DFT results

We ran PBEsol on HSE06 geometries on a Te atom occupying an O lattice site in baddeleyite-type HfO₂ (charge +1, spin 1/2, on the O site with 3 Hf at a mean 2.08 Å, about C1 symmetry, nucleus: O with 4 Hf at 2.08 to 2.33 Å, 2.84 Å from the atom with the most spin) (remark: this charge is never the stable one) and found that its isotropic hyperfine parameter a for ¹⁷O is -7.86 MHz, its ¹⁷O dipolar hyperfine coupling T (A∥ = a_iso + 2T) is -2.04 MHz, its CQ(¹⁷O) is -1.19 MHz and its Voronoi spin population of the atom is 0.016 electrons. When N on O's site next to Si on Zr's site in monoclinic ZrO2 in P21/c (charge +2, spin 1/2, on the O site with 3 Zr at a mean 2.09 Å, about C1 symmetry, nucleus: O with 3 Zr at 2.05 to 2.13 Å, 2.66 Å from the atom with the most spin) is calculated with hybrid DFT (HSE06), the isotropic hyperfine parameter a for ¹⁷O is -12.9 MHz, the ¹⁷O dipolar hyperfine coupling T (A∥ = a_iso + 2T) is -3.10 MHz, the CQ(¹⁷O) is -0.84 MHz, the EFG asymmetry parameter η is 0.55, the Voronoi spin population of the atom is 0.020 electrons and the s contribution to the site's PAW-sphere spin magnetisation is 0.002 electrons. When a Ta atom occupying a Hf lattice site adjacent to a Ga atom occupying a Hf lattice site in ordered Hf₀.₅Zr₀.₅O₂ in Pc, no. 7 (polar orthorhombic phase, Hf and Zr in alternate (001) planes, charge -1, spin 1/2, about C1 symmetry, nucleus: O with 1 Ta at 2.11 Å, 2 Zr at 2.13 to 2.26 Å and 1 Hf at 2.27 Å, 2.11 Å from the atom with the most spin) is calculated with hybrid DFT (HSE06), the isotropic hyperfine parameter a for ¹⁷O is 1.47 MHz, the ¹⁷O dipolar hyperfine coupling T (A∥ = a_iso + 2T) is -3.49 MHz, the CQ(¹⁷O) is 0.88 MHz, the EFG asymmetry parameter η is 0.83, the Voronoi spin population of the atom is 0.041 electrons and the atomic p spin population ρp (PAW sphere) is 0.005 electrons. When a Zr atom occupying an Al lattice site adjacent to a Cl atom occupying an O lattice site in α-Al₂O₃ (charge 0, spin 1, about C1 symmetry, nucleus: O with 3 Al at 1.78 to 1.92 Å and 1 Zr at 2.11 Å, 2.11 Å from the atom with the most spin) is calculated with r2SCAN on HSE06 geometries (remark: the ground state is unsure; in a test radical the isotropic part was over 25% off the all-electron value), the isotropic hyperfine parameter a for ¹⁷O is -5.14 MHz and the ¹⁷O dipolar hyperfine coupling T (A∥ = a_iso + 2T) is 2.32 MHz. When a Ge atom occupying a Ga lattice site adjacent to a Fe atom occupying a Ga lattice site in β-Ga₂O₃ (charge +1, spin 5/2, on the Ga site with 4 O at a mean 1.84 Å and the Ga site with 6 O at a mean 2.00 Å, about C1 symmetry, nucleus: O with 3 Ga at 1.87 to 2.09 Å and 1 Fe at 2.05 Å, 2.05 Å from the atom with the most spin) is calculated with DD-PBE0 on HSE06 geometries, the isotropic hyperfine parameter a for ¹⁷O is -9.98 MHz, the ¹⁷O dipolar hyperfine coupling T (A∥ = a_iso + 2T) is -2.86 MHz, the CQ(¹⁷O) is -2.59 MHz and the Voronoi spin population of the atom is 0.087 electrons.